Ru migration along the Σ5 (310)[001] symmetric tilt grain boundary in fcc Cu / RPBE (remark: the same calculation in r2SCAN missed its lab check) / migration barrier of the pair of substitutional Ru and a vacancy on Cu sites (along [001]) 0.76 eV / migration barrier of the pair of substitutional Ru and a vacancy on Cu sites (along [1-30]) 0.95 eV / migration barrier of the Ru interstitial or interstitialcy (along [001]) 0.73 eV